DFT results

Q: What does r2SCAN+U give for monoclinic Cs3VF6 (space group P21/c)?
A: The ΔH_f is -3.1 eV/atom.

Task: estimate the r2SCAN+rVV10 result for orthorhombic Rb7O2BrCl2 (space group Imm2).
Answer: 3p-projected electron count per Cl site in the occupied bands 5.8 and centre of gravity of the occupied Cl 3p states with respect to the top of the valence band -3.98 eV

Task: estimate the r2SCAN+rVV10 result for monoclinic NH4Zn(HPO4)(H2PO4) (space group P21/c).
Answer: effective mass of electrons at an angle of 8° to the normal of the ab plane 0.53 m₀, electron effective mass at 8° from the a axis 0.54 m₀ and electron effective mass along b 0.55 m₀

Task: estimate the r²SCAN result for orthorhombic Sr3In11 (space group Immm).
Answer: average net Bader charge per Sr atom 1.36 e and average net Bader charge per In atom -0.37 e

Task: estimate the r²SCAN result for tetragonal CaPt2Al2 (space group P4/nmm).
Answer: elastic stiffness constant C11 140 GPa, elastic stiffness constant C12 96.7 GPa, elastic stiffness constant C13 112 GPa, elastic stiffness constant C33 155 GPa, elastic stiffness constant C44 45.8 GPa and elastic stiffness constant C66 41.1 GPa

Task: estimate the r2SCAN+rVV10 result for monoclinic AlPSe4 (space group C2/c).
Answer: nearest-neighbour P–Se distance 2.22 Å and nearest-neighbour Al–Se distance 2.39 Å

Task: estimate the r²SCAN result for tetragonal La2Pt3CuSi4 (space group P-4m2).
Answer: free-carrier plasma frequency 4.71 eV, rms Fermi velocity ⟨v_F²⟩^(1/2) 6.23 ×10⁵ m/s, ρ·λ 14.1 ×10⁻¹⁶ Ω m², smallest intraband plasma frequency 3.32 eV, maximum plasma frequency 5.27 eV and resistivity–mean free path product along the best axis 11.5 ×10⁻¹⁶ Ω m²

Q: What does r2SCAN + SOC give for rhombohedral strontium cyanate (SrC2O2N2) (space group R3c)?
A: The r²SCAN bandgap including SOC is 4.47 eV.